Computed values

* single Cu adatom on Cu(100) with 25% of the surface-layer atoms replaced by Sb: transition-state theory on PBEsol with r2SCAN+rVV10's prefactor (remark: not checked against measurements; the adatom is metastable, as it's lower once it enters or rearranges the surface; the added element's arrangement is assumed; the prefactor is assumed, and may be tenfold off) rate per path of the adatom exchange mechanism with a surface-layer atom at 25 °C 8.2e+07 s⁻¹, rate per path of the adatom exchange mechanism with a surface-layer atom at 100 °C 7.1e+08 s⁻¹, rate per path of the adatom exchange mechanism with a surface-layer atom at 250 °C 8.3e+09 s⁻¹, rate per path of the adatom exchange mechanism with a surface-layer atom at 400 °C 3.2e+10 s⁻¹